Computed values

r²SCAN+rVV10 run on C₆H₁₁AlCl₂O (space group P-1, No. 2) finished: O 2p PDOS per atom integrated over occupied states = 4.8, occupied O 2p band center relative to the valence band maximum = -3.91 eV, Cl 3p PDOS per atom integrated over occupied states = 5.5, occupied Cl 3p band center relative to the valence band maximum = -1.44 eV
r²SCAN+rVV10 run on Ba₃Ce₂ZrAs₆ (space group C2/m, No. 12) finished: As 4s PDOS per atom integrated over occupied states = 1.6, occupied As 4s band center relative to the valence band maximum = -9.42 eV, As 4p PDOS per atom integrated over occupied states = 4.1, occupied As 4p band center relative to the valence band maximum = -1.44 eV
r2SCAN run on FrLiCm₂O₄ (space group Cmcm, No. 63) finished: Cm 6d PDOS per atom integrated over occupied states = 1.3, center of gravity of occupied Cm 6d states relative to the valence band edge Ev = -2.87 eV, Cm 5f PDOS per atom integrated over occupied states = 7.1, center of gravity of occupied Cm 5f states relative to the valence band edge Ev = -1.14 eV, O 2p PDOS per atom integrated over occupied states = 5.0, occupied O 2p band center relative to the valence band maximum = -2.39 eV
r2SCAN run on Sc₄MgAl₃ (space group P4/mmm, No. 123) finished: Sc 3d PDOS per atom integrated over occupied states = 2.0, centroid of the occupied Sc 3d PDOS (EF = 0) = -1.54 eV, Al 3p PDOS per atom integrated over occupied states = 2.6, centroid of the occupied Al 3p PDOS (EF = 0) = -2.38 eV
r2SCAN run on TbCuS₂ (space group P2₁/c, No. 14) finished: Tb 5d PDOS per atom integrated over occupied states = 1.9, Cu 3d PDOS per atom integrated over occupied states = 9.7, occupied Cu 3d band center relative to the valence band maximum = -2.14 eV, S 3p PDOS per atom integrated over occupied states = 4.8, occupied S 3p band center relative to the valence band maximum = -3.38 eV
r²SCAN+rVV10 run on C22H26Cl2N6Pd (space group P-1) finished: N 2p PDOS per atom integrated over occupied states = 2.7, occupied N 2p band center relative to the valence band maximum = -5.76 eV, H 1s PDOS per atom integrated over occupied states = 0.7, occupied H 1s band center relative to the valence band maximum = -5.78 eV, Pd 4d PDOS per atom integrated over occupied states = 8.8, occupied Pd 4d band center relative to the valence band maximum = -1.54 eV
r2SCAN run on Pr₃Ni₄Ge₄ (space group Immm, No. 71) finished: Pr 5d PDOS per atom integrated over occupied states = 2.2, centroid of the occupied Pr 5d PDOS (EF = 0) = -2.34 eV, Ni 3d PDOS per atom integrated over occupied states = 8.9, centroid of the occupied Ni 3d PDOS (EF = 0) = -1.80 eV, Ge 4s PDOS per atom integrated over occupied states = 1.4, centroid of the occupied Ge 4s PDOS (EF = 0) = -8.85 eV
r²SCAN+U run on NpCl₃ (space group P6₃/m, No. 176) finished: Np 6d PDOS per atom integrated over occupied states = 1.6, Np 5f PDOS per atom integrated over occupied states = 4.2, occupied Np 5f band center relative to the valence band maximum = -0.32 eV, Cl 3p PDOS per atom integrated over occupied states = 5.3, occupied Cl 3p band center relative to the valence band maximum = -3.13 eV
r2SCAN run on Pt₁₂Ga₃Ge (space group P4/mmm, No. 123) finished: Ge 4s PDOS per atom integrated over occupied states = 1.6, centroid of the occupied Ge 4s PDOS (EF = 0) = -8.75 eV, Ge 4p PDOS per atom integrated over occupied states = 2.5, centroid of the occupied Ge 4p PDOS (EF = 0) = -5.45 eV
r2SCAN run on Ni₇P₄ (space group P-6m2, No. 187) finished: Ni 3d PDOS per atom integrated over occupied states = 8.8, centroid of the occupied Ni 3d PDOS (EF = 0) = -2.81 eV, P 3p PDOS per atom integrated over occupied states = 3.8, centroid of the occupied P 3p PDOS (EF = 0) = -5.72 eV
r²SCAN+rVV10 run on CaLaSbTe (space group R3m, No. 160) finished: La 5d PDOS per atom integrated over occupied states = 1.9, La 4f PDOS per atom integrated over occupied states = 0.2, occupied La 4f band center relative to the valence band maximum = -1.08 eV, Sb 5s PDOS per atom integrated over occupied states = 1.6, occupied Sb 5s band center relative to the valence band maximum = -8.06 eV, Sb 5p PDOS per atom integrated over occupied states = 4.3
r2SCAN run on Nb₆AlSn (space group Pm-3, No. 200) finished: Nb 4d PDOS per atom integrated over occupied states = 4.3, centroid of the occupied Nb 4d PDOS (EF = 0) = -1.79 eV, Al 3p PDOS per atom integrated over occupied states = 2.2, centroid of the occupied Al 3p PDOS (EF = 0) = -2.41 eV, Sn 5s PDOS per atom integrated over occupied states = 1.2, centroid of the occupied Sn 5s PDOS (EF = 0) = -8.43 eV
r2SCAN run on CeTcPH (space group P4/nmm) finished: Ce 5d PDOS per atom integrated over occupied states = 2.1, centroid of the occupied Ce 5d PDOS (EF = 0) = -3.21 eV, Ce 4f PDOS per atom integrated over occupied states = 1.2, centroid of the occupied Ce 4f PDOS (EF = 0) = -0.55 eV, Tc 4d PDOS per atom integrated over occupied states = 6.3, centroid of the occupied Tc 4d PDOS (EF = 0) = -2.53 eV
r2SCAN run on Ba₃H₅Br (space group Cmcm, No. 63) finished: Ba 5p PDOS per atom integrated over occupied states = 6.0, occupied Ba 5p band center relative to the valence band maximum = -12.05 eV, H 1s PDOS per atom integrated over occupied states = 1.6, occupied H 1s band center relative to the valence band maximum = -1.27 eV, Br 4p PDOS per atom integrated over occupied states = 5.8, occupied Br 4p band center relative to the valence band maximum = -3.18 eV
r2SCAN run on Zr4TiCo (space group P4/mcc) finished: Zr 4d PDOS per atom integrated over occupied states = 3.1, centroid of the occupied Zr 4d PDOS (EF = 0) = -1.52 eV, Ti 3d PDOS per atom integrated over occupied states = 3.0, centroid of the occupied Ti 3d PDOS (EF = 0) = -1.06 eV, Co 3d PDOS per atom integrated over occupied states = 7.9, centroid of the occupied Co 3d PDOS (EF = 0) = -2.13 eV
r2SCAN run on CuAg₈In₂ (space group C2/m, No. 12) finished: In 5p PDOS per atom integrated over occupied states = 2.5, centroid of the occupied In 5p PDOS (EF = 0) = -3.46 eV
r2SCAN run on Cs₂CaZn₂O₄ (space group C2/m, No. 12) finished: Cs 5p PDOS per atom integrated over occupied states = 5.9, occupied Cs 5p band center relative to the valence band maximum = -8.06 eV, Zn 3d PDOS per atom integrated over occupied states = 9.9, occupied Zn 3d band center relative to the valence band maximum = -4.99 eV, O 2p PDOS per atom integrated over occupied states = 5.4, occupied O 2p band center relative to the valence band maximum = -1.60 eV
r2SCAN run on Sr₂Ni₃GaGe₄ (space group P-4m2, No. 115) finished: Ge 4s PDOS per atom integrated over occupied states = 1.5, centroid of the occupied Ge 4s PDOS (EF = 0) = -8.71 eV, Ge 4p PDOS per atom integrated over occupied states = 3.2, centroid of the occupied Ge 4p PDOS (EF = 0) = -3.06 eV
r²SCAN+rVV10 run on LuPoBr (space group Pmmn) finished: Lu 5d PDOS per atom integrated over occupied states = 1.9, Lu 4f PDOS per atom integrated over occupied states = 14, occupied Lu 4f band center relative to the valence band maximum = -5.74 eV, Po 6p PDOS per atom integrated over occupied states = 4.5, occupied Po 6p band center relative to the valence band maximum = -2.31 eV, Br 4p PDOS per atom integrated over occupied states = 5.3
r²SCAN+U run on PbNi₂GeO₆ (space group R3, No. 146) finished: Pb 6s PDOS per atom integrated over occupied states = 1.0, occupied Pb 6s band center relative to the valence band maximum = -7.53 eV, Pb 6p PDOS per atom integrated over occupied states = 0.9, occupied Pb 6p band center relative to the valence band maximum = -4.45 eV, Ni 3d PDOS per atom integrated over occupied states = 8.2, occupied Ni 3d band center relative to the valence band maximum = -2.47 eV
r²SCAN+rVV10 run on KAuTe2 (space group P4/mbm) finished: K 3p PDOS per atom integrated over occupied states = 6.0, occupied K 3p band center relative to the valence band maximum = -13.98 eV, Au 5d PDOS per atom integrated over occupied states = 9.6, occupied Au 5d band center relative to the valence band maximum = -4.52 eV, Te 5s PDOS per atom integrated over occupied states = 1.9, occupied Te 5s band center relative to the valence band maximum = -10.85 eV
r2SCAN run on CaPtSb (space group Pnma) finished: Pt 5d PDOS per atom integrated over occupied states = 9.2, centroid of the occupied Pt 5d PDOS (EF = 0) = -3.37 eV, Sb 5s PDOS per atom integrated over occupied states = 1.7, centroid of the occupied Sb 5s PDOS (EF = 0) = -10.03 eV, Sb 5p PDOS per atom integrated over occupied states = 4.0, centroid of the occupied Sb 5p PDOS (EF = 0) = -3.50 eV
r2SCAN run on Ti6CP2 (space group C2/m) finished: Ti 3d PDOS per atom integrated over occupied states = 3.0, centroid of the occupied Ti 3d PDOS (EF = 0) = -1.88 eV, C 2p PDOS per atom integrated over occupied states = 3.4, centroid of the occupied C 2p PDOS (EF = 0) = -3.51 eV, P 3p PDOS per atom integrated over occupied states = 3.9, centroid of the occupied P 3p PDOS (EF = 0) = -4.30 eV
r2SCAN run on Sc₅Co₄Ir (space group P4/mmm, No. 123) finished: Sc 3d PDOS per atom integrated over occupied states = 2.0, centroid of the occupied Sc 3d PDOS (EF = 0) = -2.01 eV, Co 3d PDOS per atom integrated over occupied states = 7.9, centroid of the occupied Co 3d PDOS (EF = 0) = -1.84 eV, Ir 5d PDOS per atom integrated over occupied states = 8.1, centroid of the occupied Ir 5d PDOS (EF = 0) = -2.98 eV
r²SCAN+rVV10 run on Rb₂NaNbTe₄ (space group I-42m, No. 121) finished: Te 5p PDOS per atom integrated over occupied states = 4.7, occupied Te 5p band center relative to the valence band maximum = -1.47 eV
r²SCAN+U run on Lu2Cu(SO4)2(TeO3)2 (space group P-1) finished: Te 5s PDOS per atom integrated over occupied states = 1.4, occupied Te 5s band center relative to the valence band maximum = -8.10 eV, Te 5p PDOS per atom integrated over occupied states = 1.9, occupied Te 5p band center relative to the valence band maximum = -4.08 eV, S 3p PDOS per atom integrated over occupied states = 1.2, occupied S 3p band center relative to the valence band maximum = -6.29 eV
r2SCAN run on Ca₂Pt₄AgSi₃ (space group P-4m2, No. 115) finished: Pt 5d PDOS per atom integrated over occupied states = 9.1, centroid of the occupied Pt 5d PDOS (EF = 0) = -3.99 eV, Ag 4d PDOS per atom integrated over occupied states = 9.8, centroid of the occupied Ag 4d PDOS (EF = 0) = -5.09 eV, Si 3p PDOS per atom integrated over occupied states = 3.1, centroid of the occupied Si 3p PDOS (EF = 0) = -4.06 eV
r²SCAN+rVV10 run on C₅H₇N₃O₃ (space group P2₁/c, No. 14) finished: N 2p PDOS per atom integrated over occupied states = 3.2, occupied N 2p band center relative to the valence band maximum = -6.29 eV
r2SCAN run on La4AuGe (space group Pnma) finished: Ge 4s PDOS per atom integrated over occupied states = 1.4, centroid of the occupied Ge 4s PDOS (EF = 0) = -7.93 eV, Ge 4p PDOS per atom integrated over occupied states = 2.9, centroid of the occupied Ge 4p PDOS (EF = 0) = -1.82 eV
r2SCAN run on InTi₄N₃ (space group P6₃/mmc, No. 194) finished: In 5s PDOS per atom integrated over occupied states = 1.1, centroid of the occupied In 5s PDOS (EF = 0) = -6.02 eV, In 5p PDOS per atom integrated over occupied states = 2.3, centroid of the occupied In 5p PDOS (EF = 0) = -3.40 eV, Ti 3d PDOS per atom integrated over occupied states = 2.6, centroid of the occupied Ti 3d PDOS (EF = 0) = -3.16 eV
r2SCAN run on Y2CuZn7 (space group P-4m2) finished: Y 4d PDOS per atom integrated over occupied states = 2.6, centroid of the occupied Y 4d PDOS (EF = 0) = -1.95 eV, Cu 3d PDOS per atom integrated over occupied states = 9.8, centroid of the occupied Cu 3d PDOS (EF = 0) = -3.00 eV, Zn 3d PDOS per atom integrated over occupied states = 10, centroid of the occupied Zn 3d PDOS (EF = 0) = -7.42 eV
r2SCAN run on Fe3CoB4 (space group Pm) finished: Fe 3d PDOS per atom integrated over occupied states = 6.7, centroid of the occupied Fe 3d PDOS (EF = 0) = -3.07 eV, Co 3d PDOS per atom integrated over occupied states = 7.8, centroid of the occupied Co 3d PDOS (EF = 0) = -2.40 eV, B 2p PDOS per atom integrated over occupied states = 2.7, centroid of the occupied B 2p PDOS (EF = 0) = -5.74 eV